First-principles data

| crystal | theory | result | experiment |
|---|---|---|---|
| junction between Ge<sub>0.375</sub>Si<sub>0.625</sub> and Ge<sub>0.53125</sub>Si<sub>0.46875</sub>, coherently strained to (001)-oriented Si<sub>0.25</sub>Ge<sub>0.75</sub> | HSE06 with spin–orbit coupling | ΔE<sub>c</sub> (Ge0.53125Si0.46875 relative to Ge0.375Si0.625) 0.151 eV; ΔE<sub>v</sub> (Ge0.375Si0.625 relative to Ge0.53125Si0.46875) -0.0800 eV; calculated band gap of Ge0.375Si0.625 0.765 eV; calculated band gap of Ge0.53125Si0.46875 0.836 eV | - |
| Al0.375Ga0.625As/AlAs0.9375P0.0625 on GaAs(001) | HSE06 with spin–orbit coupling | ΔE<sub>c</sub> (AlAs<sub>0.9375</sub>P<sub>0.0625</sub> relative to Al<sub>0.375</sub>Ga<sub>0.625</sub>As) -0.226 eV; ΔE<sub>v</sub> (Al<sub>0.375</sub>Ga<sub>0.625</sub>As relative to AlAs<sub>0.9375</sub>P<sub>0.0625</sub>) 0.401 eV; calculated band gap of Al<sub>0.375</sub>Ga<sub>0.625</sub>As 1.81 eV; calculated band gap of AlAs<sub>0.9375</sub>P<sub>0.0625</sub> 1.99 eV | - |
| junction between GaSb and Ga0.875In0.125Sb, coherently strained to (110)-oriented Ga0.875In0.125Sb | HSE06 with spin–orbit coupling | ΔE<sub>c</sub> (Ga0.875In0.125Sb relative to GaSb) -0.0408 eV; ΔE<sub>v</sub> (GaSb relative to Ga0.875In0.125Sb) 0.00535 eV; calculated band gap of GaSb 0.451 eV; calculated band gap of Ga0.875In0.125Sb 0.416 eV | - |
| junction between AlSb and GaSb, coherently strained to (110)-oriented AlAs<sub>0.375</sub>Sb<sub>0.625</sub> | HSE06 with spin–orbit coupling | ΔE<sub>c</sub> (GaSb relative to AlSb) 0.0231 eV; ΔE<sub>v</sub> (AlSb relative to GaSb) -0.408 eV; calculated band gap of AlSb 0.966 eV; calculated band gap of GaSb 0.581 eV | the interface of GaSb with AlSb: conduction band offset = 0.5 eV (in size, superlattice, photoemission), valence band offset = 0.4 eV (GaSb's edge is the higher, 300 K) |
| junction between β-Ga<sub>1.25</sub>Al<sub>0.75</sub>O<sub>3</sub> and β-Al<sub>1.25</sub>In<sub>0.5</sub>Ga<sub>0.25</sub>O<sub>3</sub>, coherently strained to (010)-oriented β-Al<sub>1.25</sub>In<sub>0.5</sub>Ga<sub>0.25</sub>O<sub>3</sub> | a dielectric-dependent hybrid with spin–orbit coupling | ΔE<sub>c</sub> (β-Al1.25In0.5Ga0.25O3 relative to β-Ga1.25Al0.75O3) -0.330 eV; calculated band gap of β-Ga1.25Al0.75O3 5.71 eV; calculated band gap of β-Al<sub>1.25</sub>In<sub>0.5</sub>Ga<sub>0.25</sub>O<sub>3</sub> 5.59 eV | - |
| junction between GaSb and GaSb0.75As0.25, coherently strained to (001)-oriented GaSb0.75As0.25 | HSE06 with spin–orbit coupling | ΔE<sub>c</sub> (GaSb0.75As0.25 relative to GaSb) -0.309 eV; ΔE<sub>v</sub> (GaSb relative to GaSb0.75As0.25) 0.174 eV; calculated band gap of GaSb 0.679 eV; calculated band gap of GaSb0.75As0.25 0.544 eV | - |
| junction between In<sub>0.6875</sub>Al<sub>0.3125</sub>As<sub>0.9375</sub>Sb<sub>0.0625</sub> and Al<sub>0.6875</sub>In<sub>0.3125</sub>As, coherently strained to (001)-oriented InP | HSE06 with spin–orbit coupling | ΔE<sub>c</sub> (Al0.6875In0.3125As relative to In0.6875Al0.3125As0.9375Sb0.0625) 0.552 eV; ΔE<sub>v</sub> (In0.6875Al0.3125As0.9375Sb0.0625 relative to Al0.6875In0.3125As) 0.293 eV; calculated band gap of In<sub>0.6875</sub>Al<sub>0.3125</sub>As<sub>0.9375</sub>Sb<sub>0.0625</sub> 0.864 eV; calculated band gap of Al0.6875In0.3125As 1.71 eV | - |
| junction between In<sub>0.1875</sub>Al<sub>0.125</sub>Ga<sub>0.6875</sub>As and Al<sub>0.1875</sub>Ga<sub>0.8125</sub>As<sub>0.875</sub>P<sub>0.125</sub>, coherently strained to (001)-oriented GaAs | HSE06 with spin–orbit coupling | ΔE<sub>c</sub> (Al<sub>0.1875</sub>Ga<sub>0.8125</sub>As<sub>0.875</sub>P<sub>0.125</sub> relative to In<sub>0.1875</sub>Al<sub>0.125</sub>Ga<sub>0.6875</sub>As) 0.246 eV; ΔE<sub>v</sub> (In<sub>0.1875</sub>Al<sub>0.125</sub>Ga<sub>0.6875</sub>As relative to Al<sub>0.1875</sub>Ga<sub>0.8125</sub>As<sub>0.875</sub>P<sub>0.125</sub>) 0.160 eV; calculated band gap of In<sub>0.1875</sub>Al<sub>0.125</sub>Ga<sub>0.6875</sub>As 1.23 eV; calculated band gap of Al<sub>0.1875</sub>Ga<sub>0.8125</sub>As<sub>0.875</sub>P<sub>0.125</sub> 1.64 eV | - |